{"formula": "reaction Co(Me-amd)* → Co(CH3NC(CH3)NCH2)* + H* on Co/Si-terminated CoSi2(110)", "case": "Me-amd: N,N'-dimethylacetamidinate", "xc": "harmonic transition-state theory on rev-vdW-DF2", "remark": "this method missed its lab check on barriers", "log10 of the forward rate coefficient in s⁻¹ at 200 °C": 5.6, "log10 of the forward rate coefficient in s⁻¹ at 300 °C": 6.9, "log10 of the forward rate coefficient in s⁻¹ at 400 °C": 7.8, "log10 kb (s⁻¹ per site, unit coverages) at 300 °C": 7.0}